## Mg8YAg4 (C2/m), Li substituting for Mg (12-fold site), 1 in 16
HSE06 results
density of states within about 0.4 eV of the Fermi level: 0.423 states/eV per atom

## orthorhombic BaPd$_2$Al$_5$ (Immm, orthorhombic), (010) face, 18.3 Å thick film
r2SCAN+SOC results
remark: doubtful: it includes the strain energy of another functional's geometry
surface energy: 1.15 J/m²

## orthorhombic Sc$_4$AsP$_2$S (Cmmm, orthorhombic)
PET-OMAD-S (machine-learned potential) results
energy of mixing from Sc4As3S and Sc4P3S in the Cmmm structure: 5.311 meV/atom

## scheelite-type LuVO$_4$ (I4$_1$/a, tetragonal), Sr$_{\mathrm{Lu}}$, 1 out of 4
r2SCAN+D3(BJ) results
substitution energy: 4.34 eV

## rhombohedral MgLaPd$_4$In$_2$ (R$\bar{3}$m, rhombohedral), (11$\bar{2}$0) face, 9.1 Å thick film
PBEsol results
surface energy: 1.15 J/m²

## Sc3PdAg2 (P4/mmm), neutral Sc vacancy (14-fold site), 24-atom cell
r2SCAN results
mean outward shift of the defect site's first shell of neighbours: -0.041 Å
largest shift of a host atom: 0.756 Å

## tetragonal MoIr (P4/mmm, tetragonal)
r2SCAN+D3(BJ)-ATM results
density of states within about 0.2 eV of the Fermi level: 0.469 states/eV per atom
mean Fermi velocity: 7.785 10⁵ m/s

## orthorhombic Cs$_2$Pt$_2$NiSe$_4$ (Fmmm, orthorhombic), neutral Cu$_{\mathrm{i}}$, 36-atom host supercell
PBEsol results
calculated widest gap near the Fermi level: 0.448 eV
calculated gap between filled and empty levels: 0.000 eV